Simulation summary

Task: estimate the ωB97M-V/SMD//B3LYP-D4 result for the transformation of HCl plus Si(OH)(OSiH₃)₃ into SiH₃(OH) plus SiCl(OH)(OSiH₃)₂ under aqueous conditions (in pure water, 1 M undissociated molecules, continuum solvation only) (remark: checked against only a few measurements).
Answer: Gibbs free energy change for the reaction at 25 °C 17.0 kJ mol⁻¹ and electronic energy change of the reaction 18.0 kJ mol⁻¹

Task: estimate the r2SCAN meta-GGA result for an O atom (bonded to 3 In and 1 Ga; 3.64 Å from the defect) at interstitial H (charge -1; as a hydroxyl; nearest metals In at 2.5 Å, In at 2.5 Å, In at 2.8 Å, In at 3.0 Å and In at 3.1 Å) in a-In-Ga-O (cation ratio In:Ga = 3:1) (remark: such values missed their lab check; a learned potential made the glass; it may ionize in a larger cell; metals trap two of the electrons, and in HSE06 such forms are almost never as stable as charge +1; includes a lasting rearrangement of the glass).
Answer: nuclear quadrupole coupling constant C_Q of ¹⁷O -2.38 MHz and η (EFG) 0.64

Task: estimate the HSE06 hybrid DFT result for a substitutional Be impurity at the Al site (Be(Al)) in alpha-Al₂O₃ (R3̄c, no. 167) (most stable geometry for each charge state) (remark: the supercell may bias an open shell's anisotropy; not checked against measurements).
Answer: P_min (q = +1, E_F at VBM), lowest principal value of the elastic dipole tensor P_ij (P > 0 for expansion) -3.2 eV, second-largest principal value of the elastic dipole tensor P_ij at q = +1 with the Fermi level at the valence band edge (positive sign for expansion) -2.3 eV and largest eigenvalue of the defect force-dipole tensor at charge +1, with the Fermi level at the valence band edge (positive when the defect expands the lattice) 12.5 eV

Q: What does r2SCAN+rVV10 give for the reaction GaCl3 → GaCl2* + Cl* at a full inhibitor layer of (dimethylamino)trimethylsilane (bound by SiMe3(NMe2) → SiC5H14N* + ½ H2; 2.0 per nm²) on bare molybdenum(110) (surface cell area 1.54 nm²) (remark: not checked against measurements; other bonds change too; the inhibitors move aside, over an unknown barrier)?
A: The E(adsorbed products) − E(separated reactants) is -4.48 eV.

Task: estimate the CCSD(T)//ωB97X-D3(BJ) result for the gas-phase dissociation SnH3Et → SnH2Et + H (remark: not checked against measurements).
Answer: BDE at 0 K 3.23 eV

Task: estimate the r2SCAN meta-GGA result for a Ga atom (neighbours O at 1.84, 1.87 and 1.96 Å; nearest metal Ga at 3.03 Å; 1.75 Å from the defect) with the most spin in its sphere at an O vacancy (charge +1; the missing O was bonded to 2 Ga and 1 Zn; nearest metals Ga at 1.8 Å, Zn at 2.1 Å, Ga at 2.7 Å, Zn at 3.1 Å and Zn at 3.6 Å) in amorphous InGaZnO₄ with a low mass density of 5.24 g cm⁻³ (remark: not checked against measurements; a learned potential made the glass; this method's Ga and In couplings were 30 to 70% too small in two measured radicals; the isotropic part lacks core polarization; this form is never the stable one in HSE06).
Answer: Fermi contact term of the ⁶⁹Ga nucleus 2705 MHz, principal value of A(⁶⁹Ga) with the smallest magnitude 2629 MHz, principal ⁶⁹Ga HFCC (middle in magnitude) 2630 MHz and largest-magnitude principal component of the gallium-69 hyperfine interaction 2856 MHz

Task: estimate the RPBE on rescaled rev-vdW-DF2 geometries result for Cl in place of one Si atom 2.6 Å below the Si-terminated MnP-type RhSi(011) surface (axes b < a < c) (remark: the same calculation in rev-vdW-DF2 missed its lab check on pure metals).
Answer: incorporation energy of Cl in place of Si (Cl supplied by gaseous HCl minus ½ H₂, displaced atom going to crystalline Si) 4.57 eV and E_segr from a like site at 4.2 Å depth to this site (negative if exothermic) 0.59 eV

Q: What does ωB97M-V/SMD//B3LYP-D4 give for the breaking of the Si-N bond by OH⁻(aq) in SiN_x modeled as the cluster Si(NH₂)₃-NHSi(OH)₃ (1 M etchant, 3 more waters treated explicitly, associative channel) (remark: this method missed its lab check)?
A: The ΔE_elec of the reactant complex vs. separated reactants is -86.4 kJ mol⁻¹, the ΔE_elec of TS1 (Si–O formation, H transfer) vs. separated reactants is -30.7 kJ mol⁻¹, the first-intermediate (adduct) electronic energy relative to the free reactants is -53.8 kJ mol⁻¹, the TS2 electronic energy (2 × H transfer, vs. free reactants) is -45.9 kJ mol⁻¹, the electronic energy of the second reaction intermediate (adduct) measured from the reactants at infinite separation is -100.4 kJ mol⁻¹ and the ΔE(TS3) vs. separated reactants (2 H transfers) is -57.6 kJ mol⁻¹.

Q: What does r2SCAN meta-GGA give for interstitial N₂ in amorphous In-Ga-O (In:Ga = 2:1) (at a site beside a void where it rests at charge 0 as an N2 molecule, with N bonded to Ga at 2.32 Å, and N bonded to In at 2.41 Å, Fermi level at the conduction band minimum, against N2 gas) (remark: a learned potential made the glass; not checked against measurements; without dispersion; one site in one model)?
A: The defect formation energy, q = 0 is 2.13 eV.

Task: estimate the rev-vdW-DF2 result for SiCl3F adsorbed on Si-terminated CoSi2(111).
Answer: ΔZPE of adsorption 0.02 eV, Bader charge on the adsorbate (net) -0.04 e, work function change upon adsorption at one adsorbate per 1.12 nm² 0.09 eV and highest harmonic vibrational frequency of the adsorbate 899 cm^-1

Task: estimate the r2SCAN+rVV10 result for a C atom (bonded to 3 H and Al; one of 2 alike) of intact adsorbed AlHMe2 on amorphous SiO₂ bearing 4.1 OH groups per square nanometer (surface coverage 0.69 nm⁻²) (remark: one small patch, and a learned potential made the glass; the surface is metastable, as it has a lower form; at best metastable, as a reacted form is lower).
Answer: C-H bond distance 1.09 angstrom, C-Al bond distance 1.95 angstrom and vertical distance above the highest heavy atom of the adsorbate-free surface 2.8 angstrom

Q: What does optB88-vdW//rev-vdW-DF2 give for CCHCHCHC on Al/Sc-terminated Al₃Sc(111) (remark: the same calculation in rev-vdW-DF2 missed its lab check)?
A: The E_form using CH₄ gas and H₂ gas as references is 5.83 eV.

Q: What does RPBE-D3//r2SCAN+rVV10 give for SiH₃ on a free-standing MoS₂ monolayer (non-dissociative adsorption, θ = 0.72 nm⁻²) (remark: not checked against measurements; the gap nearly closes, so it's sensitive to the cell and method)?
A: The electronic adsorption energy ΔE_ads, exothermic negative is -0.46 eV.

Q: What does scalar-relativistic r2SCAN give for an isolated pair of neutral Mo and Pb atoms (lowest electronic state found, positive if the Pb end is positive)?
A: The electric dipole moment μ(r = 2.6 Å) is -1.78 D.

Task: estimate the RPBE//rev-vdW-DF2 result for the reaction COH* → OH* + C* on Si-terminated NiSi2(111) (remark: not checked against measurements).
Answer: reaction energy for separately adsorbed reactants and products -0.87 eV

Q: What does r2SCAN ΔSCF on r2SCAN+rVV10 geometries give for a Cl atom (bonded to Zr, and to Ni of the surface) of intact adsorbed ZrCl4 on bare NiSi (010) substrate (Pnma axes, b < a, c) (surface coverage 0.89 nm⁻²) (remark: not checked against measurements; the thin slab distorts; the surface is metastable, as it has a lower form; a bond of the surface opens)?
A: The ΔBE(Cl 2p3/2) vs. Cl bonded to Zr in ZrCl₄(g) (adsorbate-free surface work function Φ added) is -2.73 eV, the ΔBE_initial(Cl 2p3/2) vs. Cl bonded to Zr in ZrCl₄(g), with Φ of the adsorbate-free surface added is -0.30 eV and the Cl 2p3/2 BE shift due to final-state effects, referenced to Cl bound to Zr in ZrCl₄ vapor (WF of the adsorbate-free surface added to the BE) is -2.43 eV.